Calculated properties

Within GGA-PBE, trigonal GaAl3Sb4 (space group No. 156) (remark: doubtful: the cell and its end members may not have kept one structure) is found to have an enthalpy of mixing ΔH_mix from the P63mc end members AlSb and GaSb of 1.379 meV/atom.